DFT results

Formula & Symmetry & Case & Method & Computed band gap [eV] \\
\hline
Ti2S3Te & P3m1 & at 2 GPa & r²SCAN+rVV10 & 0.0 \\
Pd5AgP & P4/mmm, tetragonal & - & r2SCAN meta-GGA & 0.0 \\
SbAs3Se6 & P2_1/m, monoclinic & +1.6% uniaxial strain along [100], other dimensions held & HLE17 & 0.8 \\
CoFCl & P2_1/m, monoclinic & spins up-up-down-down & HSE06 hybrid DFT & 3.9 \\
Sc4Te3S4 & C2/m, monoclinic & - & HSE06 hybrid DFT & 1.6 \\
C6H4N2O4 & P2_1/c, monoclinic & at 4.5 GPa & r²SCAN+D4 & 2.2 \\
Ti8Co3Cu5 & P4mm, tetragonal & - & r2SCAN meta-GGA & 0.0 \\
ZrSnPt2Se8 & P1 & -2% biaxial strain in the (001) plane & HSE06 hybrid DFT & 1.0 \\
TiSnO4 & P212121 & on the lattice of TiVO4 & HSEsol & 4.7 \\
V2Ir3Cd & P4/mmm, tetragonal & - & PBEsol+DMFT & 0.0 \\
TiAl2 & Cmmm, orthorhombic & at 1.5 GPa & HSE06 hybrid DFT & 0.0 \\
Sr2SnS3 & C2/c & - & HSE06 hybrid DFT & 2.6 \\
MgV5O12 & C2, monoclinic & +1% uniaxial strain along [100] & DFT (PBEsol) & 0.0 \\
BaMgPb & P4/nmm, tetragonal & - & HISS & 0.0 \\
hafnium germanate & I4_1/a, tetragonal & +2.4% biaxial strain in the (110) plane & r²SCAN0 & 7.1 \\
Nb3Mn5Co3Zn & P3m1 & - & DFT (PBEsol) & 0.0 \\